Task: estimate the r²SCAN result for lead on the silver site in scheelite-type silver perrhenate (12.5% Pb doping).
Answer: length of lattice vector a 5.359 angstrom, c-axis lattice parameter 11.72 angstrom, doped-site bond distance d_avg, averaged over the 8 nearest neighbours 2.583 angstrom and change in average atomic volume 1.204 %